First-principles data

We ran Boltzmann equation in r2SCAN+U on NiAu2GeO4 (P2/m) (remark: without scattering by spins) and found that its ratio of maximum to minimum directional lattice thermal conductivity at 300 K from the Boltzmann transport equation with r2SCAN+U is 1.62, its lattice thermal conductivity along the least conductive direction at 300 K (BTE, r2SCAN+U) is 14.72 W m⁻¹ K⁻¹ and its average lattice thermal conductivity at 300 K (r2SCAN+U) is 19.2 W m⁻¹ K⁻¹.

When double perovskite Ba2MnWO6 is calculated with Boltzmann equation in r2SCAN+U (remark: without scattering by spins), the ratio of maximum to minimum directional lattice thermal conductivity at 300 K from the Boltzmann transport equation with r2SCAN+U is 1.00, the lattice thermal conductivity along the least conductive direction at 300 K (BTE, r2SCAN+U) is 4.31 W m⁻¹ K⁻¹ and the average lattice thermal conductivity at 300 K (r2SCAN+U) is 4.31 W m⁻¹ K⁻¹.

When Ca2V3O8 (C2/m, no. 12) is calculated with Boltzmann equation in r2SCAN+U (remark: without scattering by spins), the ratio of maximum to minimum directional lattice thermal conductivity at 300 K from the Boltzmann transport equation with r2SCAN+U is 1.16, the lattice thermal conductivity along the least conductive direction at 300 K (BTE, r2SCAN+U) is 5.49 W m⁻¹ K⁻¹ and the average lattice thermal conductivity at 300 K from the Boltzmann transport equation with r2SCAN+U is 5.79 W m⁻¹ K⁻¹.

When BaCoO2 (P3121) is calculated with Boltzmann equation in r2SCAN+U (remark: without scattering by spins), the ratio of maximum to minimum directional lattice thermal conductivity at 300 K from the Boltzmann transport equation with r2SCAN+U is 1.15, the lattice thermal conductivity along the least conductive direction at 300 K (BTE, r2SCAN+U) is 2.49 W m⁻¹ K⁻¹ and the average lattice thermal conductivity at 300 K (r2SCAN+U) is 2.61 W m⁻¹ K⁻¹.

We ran Boltzmann equation in r2SCAN+U on YCu3Cr4O12 (Im-3, no. 204) (remark: without scattering by electrons or spins) and found that its ratio of maximum to minimum directional lattice thermal conductivity at 300 K from the Boltzmann transport equation with r2SCAN+U is 1.00, its lattice thermal conductivity along the least conductive direction at 300 K (BTE, r2SCAN+U) is 7.69 W m⁻¹ K⁻¹ and its average lattice thermal conductivity at 300 K (r2SCAN+U) is 7.69 W m⁻¹ K⁻¹.

We ran Boltzmann equation in r2SCAN+U on Ni3(AsO4)2 (Cmce) (remark: without scattering by spins) and found that its ratio of maximum to minimum directional lattice thermal conductivity at 300 K from the Boltzmann transport equation with r2SCAN+U is 1.28, its lattice thermal conductivity along the least conductive direction at 300 K (BTE, r2SCAN+U) is 13.02 W m⁻¹ K⁻¹ and its average lattice thermal conductivity at 300 K from the Boltzmann transport equation with r2SCAN+U is 14.84 W m⁻¹ K⁻¹.

We ran Boltzmann equation in r2SCAN+U on MnAs2O6 (P-31m, no. 162) (remark: without scattering by spins) and found that its ratio of maximum to minimum directional lattice thermal conductivity at 300 K from the Boltzmann transport equation with r2SCAN+U is 2.76, its lattice thermal conductivity along the least conductive direction at 300 K (BTE, r2SCAN+U) is 6.62 W m⁻¹ K⁻¹, its average lattice thermal conductivity at 300 K from the Boltzmann transport equation with r2SCAN+U is 14.37 W m⁻¹ K⁻¹ and its κ_l,avg at T = 300 K and grain size d = 20 nm from r²SCAN+U is 5.93 W m⁻¹ K⁻¹.

We ran Boltzmann equation in r2SCAN+U on CuCrO4 (P-1, no. 2) (remark: without scattering by spins) and found that its ratio of maximum to minimum directional lattice thermal conductivity at 300 K from the Boltzmann transport equation with r2SCAN+U is 3.77, its lattice thermal conductivity along the least conductive direction at 300 K (BTE, r2SCAN+U) is 1.79 W m⁻¹ K⁻¹ and its average lattice thermal conductivity at 300 K (r2SCAN+U) is 4.50 W m⁻¹ K⁻¹.

When Mn2Te3O8 (C2/c) is calculated with Boltzmann equation in r2SCAN+U (remark: without scattering by spins), the ratio of maximum to minimum directional lattice thermal conductivity at 300 K from the Boltzmann transport equation with r2SCAN+U is 1.56, the lattice thermal conductivity along the least conductive direction at 300 K (BTE, r2SCAN+U) is 1.55 W m⁻¹ K⁻¹ and the average lattice thermal conductivity at 300 K (r2SCAN+U) is 1.90 W m⁻¹ K⁻¹.

We ran Boltzmann equation in r2SCAN+U on manganochromite (MnCr2O4) (remark: without scattering by spins) and found that its ratio of maximum to minimum directional lattice thermal conductivity at 300 K from the Boltzmann transport equation with r2SCAN+U is 1.00, its lattice thermal conductivity along the least conductive direction at 300 K (BTE, r2SCAN+U) is 36.01 W m⁻¹ K⁻¹ and its average lattice thermal conductivity at 300 K (r2SCAN+U) is 36.01 W m⁻¹ K⁻¹.

We ran Boltzmann equation in r2SCAN+U on Cu11Ta6O26 (P-1, no. 2) (remark: without scattering by spins) and found that its ratio of maximum to minimum directional lattice thermal conductivity at 300 K from the Boltzmann transport equation with r2SCAN+U is 1.43, its lattice thermal conductivity along the least conductive direction at 300 K (BTE, r2SCAN+U) is 2.09 W m⁻¹ K⁻¹ and its average lattice thermal conductivity at 300 K (r2SCAN+U) is 2.61 W m⁻¹ K⁻¹.

We ran Boltzmann equation in r2SCAN+U on MgNi2F6 (P-31m, no. 162) (remark: without scattering by spins) and found that its ratio of maximum to minimum directional lattice thermal conductivity at 300 K from the Boltzmann transport equation with r2SCAN+U is 1.24, its lattice thermal conductivity along the least conductive direction at 300 K (BTE, r2SCAN+U) is 9.64 W m⁻¹ K⁻¹ and its average lattice thermal conductivity at 300 K from the Boltzmann transport equation with r2SCAN+U is 11.16 W m⁻¹ K⁻¹.

We ran Boltzmann equation in r2SCAN+U on alpha-Cu3V2O8 (P-1, no. 2) (remark: without scattering by spins) and found that its ratio of maximum to minimum directional lattice thermal conductivity at 300 K from the Boltzmann transport equation with r2SCAN+U is 2.88, its lattice thermal conductivity along the least conductive direction at 300 K (BTE, r2SCAN+U) is 1.46 W m⁻¹ K⁻¹, its average lattice thermal conductivity at 300 K from the Boltzmann transport equation with r2SCAN+U is 2.91 W m⁻¹ K⁻¹ and its κ_l,avg at T = 300 K and grain size d = 50 nm from r²SCAN+U is 2.2 W m⁻¹ K⁻¹.

We ran Boltzmann equation in r2SCAN+U on Mg2VO3 (P-3m1) (remark: without scattering by spins) and found that its ratio of maximum to minimum directional lattice thermal conductivity at 300 K from the Boltzmann transport equation with r2SCAN+U is 1.36, its lattice thermal conductivity along the least conductive direction at 300 K (BTE, r2SCAN+U) is 24.99 W m⁻¹ K⁻¹ and its average lattice thermal conductivity at 300 K (r2SCAN+U) is 31.1 W m⁻¹ K⁻¹.

We ran Boltzmann equation in r2SCAN+U on NbV3O8 (Cm, no. 8) (remark: without scattering by spins) and found that its ratio of maximum to minimum directional lattice thermal conductivity at 300 K from the Boltzmann transport equation with r2SCAN+U is 1.65, its lattice thermal conductivity along the least conductive direction at 300 K (BTE, r2SCAN+U) is 5.22 W m⁻¹ K⁻¹ and its average lattice thermal conductivity at 300 K from the Boltzmann transport equation with r2SCAN+U is 6.48 W m⁻¹ K⁻¹.

When triclinic NiV2O6 is calculated with Boltzmann equation in r2SCAN+U (remark: without scattering by spins), the ratio of maximum to minimum directional lattice thermal conductivity at 300 K from the Boltzmann transport equation with r2SCAN+U is 1.47, the lattice thermal conductivity along the least conductive direction at 300 K (BTE, r2SCAN+U) is 4.67 W m⁻¹ K⁻¹, the average lattice thermal conductivity at 300 K from the Boltzmann transport equation with r2SCAN+U is 5.82 W m⁻¹ K⁻¹ and the κ_l,avg at T = 300 K and grain size d = 20 nm from r²SCAN+U is 2.79 W m⁻¹ K⁻¹.

When alpha-FeSO4 (Cmcm) is calculated with Boltzmann equation in r2SCAN+U (remark: without scattering by spins), the ratio of maximum to minimum directional lattice thermal conductivity at 300 K from the Boltzmann transport equation with r2SCAN+U is 1.38, the lattice thermal conductivity along the least conductive direction at 300 K (BTE, r2SCAN+U) is 4.97 W m⁻¹ K⁻¹ and the average lattice thermal conductivity at 300 K (r2SCAN+U) is 5.59 W m⁻¹ K⁻¹.

We ran Boltzmann equation in r2SCAN+U on CuZnW2O8 (P1, no. 1) (remark: without scattering by spins) and found that its ratio of maximum to minimum directional lattice thermal conductivity at 300 K from the Boltzmann transport equation with r2SCAN+U is 2.37, its lattice thermal conductivity along the least conductive direction at 300 K (BTE, r2SCAN+U) is 2.57 W m⁻¹ K⁻¹ and its average lattice thermal conductivity at 300 K (r2SCAN+U) is 4.19 W m⁻¹ K⁻¹.

When BiMnVO5 (P-1, no. 2) is calculated with Boltzmann equation in r2SCAN+U (remark: without scattering by spins), the ratio of maximum to minimum directional lattice thermal conductivity at 300 K from the Boltzmann transport equation with r2SCAN+U is 1.64, the lattice thermal conductivity along the least conductive direction at 300 K (BTE, r2SCAN+U) is 2.37 W m⁻¹ K⁻¹ and the average lattice thermal conductivity at 300 K (r2SCAN+U) is 3.27 W m⁻¹ K⁻¹.

When Fe2O(PO4) (C2/c, no. 15) is calculated with Boltzmann equation in r2SCAN+U (remark: without scattering by spins), the ratio of maximum to minimum directional lattice thermal conductivity at 300 K from the Boltzmann transport equation with r2SCAN+U is 1.45, the lattice thermal conductivity along the least conductive direction at 300 K (BTE, r2SCAN+U) is 3.37 W m⁻¹ K⁻¹ and the average lattice thermal conductivity at 300 K (r2SCAN+U) is 4.28 W m⁻¹ K⁻¹.

When Ca5MnO6 (C2/m, no. 12) is calculated with Boltzmann equation in r2SCAN+U (remark: without scattering by spins), the ratio of maximum to minimum directional lattice thermal conductivity at 300 K from the Boltzmann transport equation with r2SCAN+U is 1.45, the lattice thermal conductivity along the least conductive direction at 300 K (BTE, r2SCAN+U) is 4.77 W m⁻¹ K⁻¹, the average lattice thermal conductivity at 300 K from the Boltzmann transport equation with r2SCAN+U is 5.63 W m⁻¹ K⁻¹ and the κ_l,avg at T = 300 K and grain size d = 20 nm from r²SCAN+U is 3.25 W m⁻¹ K⁻¹.

We ran Boltzmann equation in r2SCAN+U on Li2BaMnV2O8 (P-3, no. 147) (remark: without scattering by spins) and found that its ratio of maximum to minimum directional lattice thermal conductivity at 300 K from the Boltzmann transport equation with r2SCAN+U is 1.15, its lattice thermal conductivity along the least conductive direction at 300 K (BTE, r2SCAN+U) is 2.81 W m⁻¹ K⁻¹ and its average lattice thermal conductivity at 300 K (r2SCAN+U) is 3.10 W m⁻¹ K⁻¹.

We ran Boltzmann equation in r2SCAN+U on NaMnAsO4 (Pnma, no. 62) (remark: without scattering by spins) and found that its ratio of maximum to minimum directional lattice thermal conductivity at 300 K from the Boltzmann transport equation with r2SCAN+U is 1.41, its lattice thermal conductivity along the least conductive direction at 300 K (BTE, r2SCAN+U) is 2.42 W m⁻¹ K⁻¹ and its average lattice thermal conductivity at 300 K from the Boltzmann transport equation with r2SCAN+U is 2.95 W m⁻¹ K⁻¹.

When NaGdTi2O6 (Pmn21, no. 31) is calculated with Boltzmann equation in r2SCAN+U (remark: without scattering by spins), the ratio of maximum to minimum directional lattice thermal conductivity at 300 K from the Boltzmann transport equation with r2SCAN+U is 1.25, the lattice thermal conductivity along the least conductive direction at 300 K (BTE, r2SCAN+U) is 3.24 W m⁻¹ K⁻¹ and the average lattice thermal conductivity at 300 K (r2SCAN+U) is 3.61 W m⁻¹ K⁻¹.

We ran Boltzmann equation in r2SCAN+U on Na2FeF5 (C2/c) (remark: without scattering by spins) and found that its ratio of maximum to minimum directional lattice thermal conductivity at 300 K from the Boltzmann transport equation with r2SCAN+U is 1.55, its lattice thermal conductivity along the least conductive direction at 300 K (BTE, r2SCAN+U) is 1.27 W m⁻¹ K⁻¹, its average lattice thermal conductivity at 300 K from the Boltzmann transport equation with r2SCAN+U is 1.51 W m⁻¹ K⁻¹ and its κ_l,avg at T = 300 K and grain size d = 20 nm from r²SCAN+U is 1.21 W m⁻¹ K⁻¹.

When NpTi2O6 (C2/m, no. 12) is calculated with Boltzmann equation in r2SCAN+U (remark: without scattering by spins), the ratio of maximum to minimum directional lattice thermal conductivity at 300 K from the Boltzmann transport equation with r2SCAN+U is 1.51, the lattice thermal conductivity along the least conductive direction at 300 K (BTE, r2SCAN+U) is 6.28 W m⁻¹ K⁻¹ and the average lattice thermal conductivity at 300 K (r2SCAN+U) is 7.50 W m⁻¹ K⁻¹.

We ran Boltzmann equation in r2SCAN+U on AlMoO3 (P21/m) (remark: without scattering by spins) and found that its ratio of maximum to minimum directional lattice thermal conductivity at 300 K from the Boltzmann transport equation with r2SCAN+U is 2.67, its lattice thermal conductivity along the least conductive direction at 300 K (BTE, r2SCAN+U) is 16.61 W m⁻¹ K⁻¹ and its average lattice thermal conductivity at 300 K (r2SCAN+U) is 29.2 W m⁻¹ K⁻¹.

We ran Boltzmann equation in r2SCAN+U on Co2As2O5 (P-1, no. 2) (remark: without scattering by spins) and found that its ratio of maximum to minimum directional lattice thermal conductivity at 300 K from the Boltzmann transport equation with r2SCAN+U is 2.27, its r2SCAN+U phonon thermal conductivity at 300 K in the direction of poorest heat conduction is 1.27 W m⁻¹ K⁻¹ and its average lattice thermal conductivity at 300 K from the Boltzmann transport equation with r2SCAN+U is 2.11 W m⁻¹ K⁻¹.

When MnPt3O6 (Cmmm) is calculated with Boltzmann equation in r2SCAN+U (remark: without scattering by spins), the ratio of maximum to minimum directional lattice thermal conductivity at 300 K from the Boltzmann transport equation with r2SCAN+U is 1.74, the lattice thermal conductivity along the least conductive direction at 300 K (BTE, r2SCAN+U) is 23.34 W m⁻¹ K⁻¹ and the average lattice thermal conductivity at 300 K (r2SCAN+U) is 31.6 W m⁻¹ K⁻¹.

We ran Boltzmann equation in r2SCAN+U on Fe4O3F5 (Cmcm, no. 63) (remark: without scattering by spins) and found that its ratio of maximum to minimum directional lattice thermal conductivity at 300 K from the Boltzmann transport equation with r2SCAN+U is 1.41, its lattice thermal conductivity along the least conductive direction at 300 K (BTE, r2SCAN+U) is 5.86 W m⁻¹ K⁻¹ and its average lattice thermal conductivity at 300 K (r2SCAN+U) is 6.88 W m⁻¹ K⁻¹.

We ran Boltzmann equation in r2SCAN+U on LaCrTeO6 (P-31c, no. 163) (remark: without scattering by spins) and found that its ratio of maximum to minimum directional lattice thermal conductivity at 300 K from the Boltzmann transport equation with r2SCAN+U is 1.37, its lattice thermal conductivity along the least conductive direction at 300 K (BTE, r2SCAN+U) is 6.27 W m⁻¹ K⁻¹ and its average lattice thermal conductivity at 300 K (r2SCAN+U) is 7.80 W m⁻¹ K⁻¹.

We ran Boltzmann equation in r2SCAN+U on Na2MnO3 (C2/m) (remark: without scattering by spins) and found that its ratio of maximum to minimum directional lattice thermal conductivity at 300 K from the Boltzmann transport equation with r2SCAN+U is 1.87, its lattice thermal conductivity along the least conductive direction at 300 K (BTE, r2SCAN+U) is 6.82 W m⁻¹ K⁻¹ and its average lattice thermal conductivity at 300 K (r2SCAN+U) is 9.79 W m⁻¹ K⁻¹.